Computed values

LAK on r2SCAN geometries gives rhombohedral InGaZnO<sub>4</sub> (R3m) with Zr substituting for 11.1% of the In (1.4×10²¹ dopants per cm³) (crystal with Ga and Zn in separate layers, periodic array of neutral dopants, at the undoped r2SCAN lattice, no spin-orbit coupling) (remark: not checked against measurements) an avg. energy of the Zr d level in the CB (vs. VBM) of 4.66 eV, a conduction-band Zr d-level bottom (VBM set to zero) of 4.24 eV, an energy above the valence band edge of the top of the Zr d level in the conduction band of 5.46 eV, an electron filling of the zirconium d level resonant with the conduction band of 0.0 % and a Zr-projected weight of the Zr d resonance in the conduction band of 60 %.

PBEsol on HSE06 geometries predicts that Ge<sub>N</sub> in wurtzite aluminium nitride (charge +2, spin 3/2, about C3v symmetry, nucleus: Ge with 4 Al at 2.40 to 2.44 Å, part of the defect and with the most spin) has a ⁷³Ge NQCC (eQV_zz/h) of 7.09 MHz and a Voronoi spin population of the atom of 1.302 electrons.

rev-vdW-DF2 predicts that C<sub>2</sub>H<sub>6</sub> on an otherwise clean Pt(111) surface (coverage 0.94 per nm², intact) (remark: the same calculation in r2SCAN+rVV10 missed its lab check) has an adsorption energy E<sub>ads</sub> (negative = exothermic) of -0.29 eV.

r2SCAN+rVV10 gives monoclinic (P21/c) HfO2 with Sc on 3.12% of the cation sites and F on 1.56% of the anion sites (stress-free, one quasi-random Hf31ScO63F cell) an effective CN of Sc of 6.8, an average bond length l<sub>av</sub> of Sc of 2.142 Å, an effective CN of Hf of 6.7, an average bond length l<sub>av</sub> of Hf of 2.125 Å, an effective CN of O of 3.5 and an average bond length l<sub>av</sub> of O of 2.126 Å.

CCSD(T)//ωB97X-D3(BJ) predicts that SiI<sub>2</sub>⁻ formation by electron attachment to gas-phase SiHI<sub>2</sub> with loss of a neutral hydrogen atom (remark: not checked against measurements) has a thermochemical threshold at 0 K of 0.32 eV.

r2SCAN+rVV10 gives the band of the Ru-N stretch of NH2 bonded to N and Ru (mixed with the skeletal bend at NH bonded to N and two Ru; one mode per cell) at the reacting site after the step N2H4 → NHNH2* + H* (N2H4 dissociates at a bond to H) on clean Ru(0001) (1.0 nm² cell) (remark: the product may have lower forms) an average length of the bonds undergoing the stretching vibration of 2.174 Å, a Cartesian IFC between the bonded atoms in the bond direction of 5.2 eV/Å² and a fraction of the band's vibrational character from the assigned motion of 49 %.

r2SCAN+rVV10//rev-vdW-DF2 predicts that the reaction SiH2OC(CH3)(CHC(CH3)(O))* → SiHOC(CH3)(CHC(CH3)(O))* + H* on Ni/Si-terminated NiSi(010) (axes b < a < c) (remark: not checked against measurements) has an energy change of the surface reaction, each species adsorbed on its own of 0.03 eV.

scalar-relativistic LDA gives an isolated neutral N–Te atom pair (lowest electronic state found, head-on collision, by centre-of-mass energy) (remark: not checked against measurements) an internuclear separation at closest approach for E = 1000 eV of 0.4543 Å and an internuclear separation at closest approach for E = 3000 eV of 0.2902 Å.

r2SCAN + Boltzmann transport with electron-phonon scattering gives D0a Cu<sub>3</sub>Ti (axes a < c < b) (remark: this method missed its lab check) an electrical resistivity due to phonon scattering at 295 K, current along a of 34.9 micro-ohm cm, an electrical resistivity due to phonon scattering at 295 K, current along b of 19.5 micro-ohm cm, an electrical resistivity due to phonon scattering at 295 K, current along c of 42.4 micro-ohm cm, a phonon-limited electrical resistivity at 295 K from the direction-averaged conductivity of 29.0 micro-ohm cm and an electron mean free path λ at 295 K, from the ρλ product and the phonon-limited resistivity of 4.09 nm.

r2SCAN+rVV10 predicts that polar orthorhombic (Pca21) Hf0.5Zr0.5O2 with Yb on 6.25% of the cation sites and compensating vacancies on 1.56% of the O sites (stress-free, one quasi-random Hf15Zr15Yb2O63 cell) has a tr(ε^S)/3 (static, relative) of 22.6, a static k value along the long a-axis at fixed strain of 19.7, a constant-strain static dielectric constant, b-axis component of 23.9 and an ε<sub>cc</sub>(0) at fixed strain, c being the polar axis of 24.3.

rev-vdW-DF2 gives the surface step cyclo[CH(SiH)CHCHCHCH]* → (Cp)* + SiH* on the Si-terminated C54-TiSi<sub>2</sub>(111) surface a transition-state Si–C bond length for the bond being broken of 2.45 Å, a magnitude of the imaginary frequency at the transition state in the rigid-slab approximation of 176 1/cm, a net adsorbate charge at the transition state from Bader analysis of -0.40 e and an E<sub>ZPE</sub>(TS) − E<sub>ZPE</sub>(IS) of -0.03 eV.

r2SCAN-D4//ωB97X-D3(BJ) gives the gas-phase dissociative electron attachment e⁻ + HNEtMe → CH3NHCHCH3 + H⁻ (parent molecule: ethylmethylamine) (remark: not checked against measurements) a thermochemical threshold at 0 K of 2.93 eV.

ωB97M-V/SMD//B3LYP-D4 predicts that hydrolytic cleavage of the silicon–germanium bond of the SiGe model compound Si(GeH<sub>3</sub>)F<sub>2</sub>-GeH<sub>3</sub> by H2O in an aqueous medium (3 further explicit waters, in pure water, associative path) (remark: this method missed its lab check; the change with temperature is unreliable; ωB97M-V's barriers for Ge and SiGe are far above those from measured etch rates) has a largest free energy barrier at 80 °C measured from the reactants or any preceding minimum of 71.0 kJ mol⁻¹, a base-10 logarithm of the per-bond Eyring rate (s⁻¹) in neat water at 80 °C of 2.4, a largest free energy barrier at 160 °C measured from the reactants or any preceding minimum of 84.1 kJ mol⁻¹ and a base-10 logarithm of the per-bond Eyring rate (s⁻¹) in neat water at 160 °C of 2.8.

transition-state theory on rev-vdW-DF2//r2SCAN+rVV10 gives bis(cyclopentadienyl)cobalt adsorbed on a full inhibitor layer of acetylacetone (enol) (bound by Hacac → C5H7O2* + ½ H2; 2.7 per nm²) on bare Cu(111) (1.48 nm² cell) (remark: not checked against measurements; the inhibitors move aside, over an unknown barrier; with estimated vibrations) an E<sub>a</sub>(molecular desorption, 250 °C) in the Arrhenius rate law of 0.55 eV, a log10 of the rate constant for non-dissociative desorption in s⁻¹ at 150 °C of 9.9, a log10 of the rate constant for non-dissociative desorption in s⁻¹ at 250 °C of 11.2 and a log10 of the rate constant for non-dissociative desorption in s⁻¹ at 350 °C of 12.0.

PBEsol on HSE06 geometries predicts that a C<sub>N</sub>-O<sub>i</sub> pair in beta-trisilicon tetranitride (charge 0, spin 1/2, on the N site with 3 Si at a mean 1.74 Å, about Cs symmetry, nucleus: C with 1 O at 1.37 Å and 3 Si at 1.85 to 1.89 Å, part of the defect, 1.37 Å from the atom with the most spin) has an isotropic ¹³C hyperfine coupling constant of -12.3 MHz, an axial component b of the carbon-13 hyperfine tensor (A∥ = a + 2b) of 14.8 MHz and a Voronoi spin population of the atom of 0.152 electrons.

transition-state theory on optB88-vdW//r2SCAN+rVV10 predicts that tetrakis(ethylmethylamido)hafnium adsorbed on a full inhibitor layer of pyridine (bound by pyridine → C5H4N* + ½ H2; 4.7 per nm²) on clean W(110) (1.48 nm² cell, gas at 10 Pa) (remark: not checked against measurements; with estimated vibrations) has a common logarithm of the fraction of sites occupied by the intact molecule at equilibrium at 250 °C, disregarding reactions of -8.4.

ωB97M(2) with measured sublimation enthalpies predicts that the reaction Mo(acac)3(g) + 3/4 NH3(g) → Mo(s) + 3 CH3CHO(g) + 21/8 C2H4(g) + 3/4 HCN(g) + 3 CO(g) (acac: acetylacetonate) (remark: the same calculation in ωB97M-V missed its lab check) has a ΔH<sub>r</sub> at 298 K of 6.73 eV.

LAK on r2SCAN geometries predicts that a Ga atom (bonded to 4 O at 1.83 to 1.88 Å) in amorphous In-Ga-Zn oxide (In:Ga:Zn = 1:1:4) (defect-free, quenched sample 1) (remark: such values missed their lab check; a learned potential made the glass) has a nuclear quadrupole coupling constant C_Q of ⁷¹Ga of 13.2 MHz.

PBE0-D3(BJ)/SMD//B3LYP-D4 with no outer waters gives the binding of C<sub>3</sub>H<sub>2</sub>O<sub>4</sub>²⁻ to [Ag(H<sub>2</sub>O)<sub>5</sub>]⁺ in water to give [Ag(C<sub>3</sub>H<sub>2</sub>O<sub>4</sub>)(H<sub>2</sub>O)<sub>2</sub>]⁻ and 3 H<sub>2</sub>O (ligand, in any protonation state: malonate) (remark: the same calculation in ωB97M-V/SMD missed its lab check; the method's mean absolute error on like measurements is 8.8 log units; a structure keeps a stray imaginary mode) a log K for binding at 25 °C of 7.5.

HSE06 on r2SCAN geometries predicts that an In atom (bonded to 5 O; to 6 O without the defect; 2.66 Å from the defect) at an O vacancy (charge 0; the missing O was bonded to 1 In and 2 Ga; nearest metals Ga at 1.6 Å, Ga at 1.6 Å, In at 2.7 Å, Ga at 3.2 Å and Zn at 3.3 Å) in amorphous In-Ga-Zn oxide (In:Ga:Zn = 2:1:2) (remark: such values missed their lab check, which had only other elements; a learned potential made the glass) has a ¹¹⁵In C_Q of 299 MHz.

r²SCAN predicts that Al-terminated C2/m CuAl(001) with 15.8 O atoms per nm², deposited at random and annealed (mean of 2 samples, cut with its top layer 0.22 Å above the next (Al) layer, termination variant 1, 146 Å² surface cell, cell with β = 125°) (remark: not checked against measurements; the bare face reconstructs in this cell) has a fraction of reflected electrons with conserved in-plane wavevector of 0.60 and an interband reflection probability of electrons of 0.47.

detailed balance with unit sticking on rev-vdW-DF2 gives CH<sub>4</sub>* on Ni(111) (remark: this method missed its lab check on binding energies) a log10 of the rate constant for desorption in s⁻¹ at 200 °C of 11.5, a log10 of the rate constant for desorption in s⁻¹ at 300 °C of 11.5 and a log10 of the rate constant for desorption in s⁻¹ at 400 °C of 11.5.

PBEsol gives lanthanum-doped wurtzite Ga<sub>0.75</sub>Sc<sub>0.25</sub>N (16.7% of cation sites) (stress-free, one quasi-random Ga28Sc12La8N48 cell, uniform polarization reversal through the layered hexagonal structure) (remark: the same calculation in r2SCAN+rVV10 missed its lab check; real films switch at far lower fields) an E<sub>c</sub> (intrinsic, max. path slope, forward) of 17.9 MV/cm and a homogeneous-switching coercive field from the path's steepest slope, backward of 20.0 MV/cm.

LDA gives anatase TiO2 with 2 Al for Ti and 1 O vacancy in 24 formula units (lowest arrangement found, stress-free, space group P2/m, the ideal anatase cell's axes a ≤ b, single domain at 0 K and fixed strain) (remark: the same calculation in r2SCAN+rVV10 missed its lab check) a b-axis relative permittivity between −1 and +1 MV/cm of 47.3, a ΔP<sub>b</sub> from 0 to 1 MV/cm (E ∥ b) of 4.10 μC/cm2 and an energy stored per unit volume in a 1 MV/cm field parallel to b of 2.05 J/cm³.

harmonic transition-state theory on rev-vdW-DF2 predicts that the surface reaction SiOH* → OH* + Si* on the Si-terminated Mo<sub>5</sub>Si<sub>3</sub>(110) surface (remark: this method missed its lab check on barriers) has a log10 of the forward rate coefficient in s⁻¹ at 200 °C of 1.5, a log10 of the forward rate coefficient in s⁻¹ at 300 °C of 3.5, a log10 of the forward rate coefficient in s⁻¹ at 400 °C of 4.8 and a log10 of the reverse reaction rate per site in s⁻¹ at unit coverages and 300 °C of 7.4.

B2GP-PLYP-D3(BJ)//ωB97X-D3(BJ) gives the gas-phase dissociative electron attachment e⁻ + HfH(NMe2)2 → Hf(NMe2)2 + H⁻ (remark: not checked against measurements) a thermochemical threshold at 0 K of 2.40 eV.

LAK on r2SCAN geometries gives an O atom (bonded to 2 In and 1 Zn; 3.61 Å from the defect) at interstitial H (charge +1; as a hydroxyl; nearest metals Ga at 2.4 Å, In at 2.5 Å, Ga at 2.5 Å, Zn at 2.6 Å and Ga at 2.9 Å) in amorphous 2:2:1 indium-gallium-zinc oxide (remark: such values missed their lab check; a learned potential made the glass) a ¹⁷O NMR quadrupolar coupling parameter C_Q of 5.77 MHz.

r²SCAN predicts that the 13 O atoms (those within 4 Å of the defect) at interstitial H (charge -1; as H on metal; nearest metals Ga at 1.6 Å, Zn at 1.8 Å, Zn at 2.9 Å, Ga at 3.1 Å and Zn at 3.5 Å) in amorphous form of InGaZnO<sub>4</sub> (remark: not checked against measurements; a learned potential made the glass; usually not the lowest form at this charge; includes a lasting rearrangement of the glass; without the cell's charged background, about 0.2 eV higher per unit of positive charge) has a mean O 1s binding energy shift in the initial-state approximation, relative to the same atoms without the defect of -0.07 eV.

ωB97M-V/SMD//B3LYP-D4 gives the H<sub>2</sub>SO<sub>4</sub>-assisted SiF<sub>3</sub>-NHSiH<sub>3</sub> + H2O reaction (aqueous Si–N cleavage, silicon nitride cluster model) (3 further explicit waters, etchant at 1 mol/L, its parts already together, associative path) (remark: this method missed its lab check; the change with temperature is unreliable; rough, as its top isn't a saddle; ωB97M-V's Si-N barriers are far below those from measured etch rates) a largest free energy barrier at 80 °C measured from the reactants or any preceding minimum of 52.7 kJ mol⁻¹, a decadic logarithm of the Eyring–Polanyi rate per bond in s⁻¹ at 80 °C with the pre-formed etchant complex at 1 mol dm⁻³ of 5.1, a largest free energy barrier at 160 °C measured from the reactants or any preceding minimum of 67.5 kJ mol⁻¹ and a decadic logarithm of the Eyring–Polanyi rate per bond in s⁻¹ at 160 °C with the pre-formed etchant complex at 1 mol dm⁻³ of 4.8.

r²SCAN gives an O atom (bonded to 1 Ga and 2 Zn at 1.84 to 1.96 Å) in a-GaZnO (Ga:Zn = 1:2) (defect-free, quenched sample 2) (remark: such values missed their lab check; a learned potential made the glass) a ¹⁷O NMR quadrupolar coupling parameter C_Q of 2.80 MHz and an electric-field-gradient (EFG) asymmetry η of 0.74.

HSE06 predicts that interstitial H next to interstitial O in zinc-blende SiGe (F-43m) (an ordered alloy, charge 0, spin 1/2, about Cs symmetry, nucleus: Si with 1 H at 1.52 Å, 1 O at 1.63 Å and 2 Ge at 2.35 Å, 3.13 Å from the atom with the most spin) (remark: this charge is never the stable one; rough, as it's sensitive to the k-mesh; the isotropic part lacks core polarization) has a ²⁹Si isotropic hyperfine coupling constant of -11.4 MHz and a ²⁹Si dipolar hyperfine coupling T (A∥ = a<sub>iso</sub> + 2T) of -2.04 MHz.

PBE0-D3(BJ)//ωB97X-D3(BJ) gives the gas-phase dissociative ionization e⁻ + ZnEt2(NCMe) → ZnEt(NCMe)⁺ + C2H5 + 2 e⁻ (NCMe: acetonitrile) (remark: not checked against measurements) a thermochemical threshold at 0 K of 7.48 eV.